DFT results

When VTaO4 in F222 is calculated with DFT-r2SCAN (remark: not the ground state), the net magnetic moment is 0.00 μB per atom.
We ran DFT-r2SCAN on PtNi3O6 in R3 (+3% biaxial strain in the (0001) plane) and found that its net magnetic moment is 0.00 μB per atom.
We ran DFT (LDA) on Ni2CuGa in I-4m2 (on the lattice of Ni2CuAl) and found that its net magnetic moment is 0.00 μB per atom.
We ran AM05 on Ag4Co in I4/m and found that its net magnetic moment is 0.33 μB per atom.
When FeRu3Al4 in P4/mmm is calculated with DFT-PBEsol, the net magnetic moment is 0.11 μB per atom.
We ran DFT-r2SCAN on WRuCoNi in Pmmm (+3% biaxial strain in the (001) plane) and found that its net magnetic moment is 0.35 μB per atom.
When K2BaMnBr6 in P-3m1 is calculated with SCAN+rVV10, the net magnetic moment is 0.50 μB per atom.
When Mg2CoZn2Cd in C2/m is calculated with r²SCAN+SOC, the net magnetic moment is 0.22 μB per atom.
When Mg3NiO4 in Pm-3m (+1.5% uniaxial strain along [110]) is calculated with DD-RSH-CAM, the net magnetic moment is 0.00 μB per atom.
We ran DFT-HSE06 on Co2IrSi3 in P4/mmm (on the lattice of Ru2IrSi3) and found that its net magnetic moment is 0.46 μB per atom.
When Fe2CuAl3 in P4/mmm (+0.75% uniaxial strain along [110]) is calculated with TM, the net magnetic moment is 0.02 μB per atom.
When FeTaF6 in Fm-3m (-2% uniaxial strain along [001]) is calculated with TM, the net magnetic moment is 0.38 μB per atom.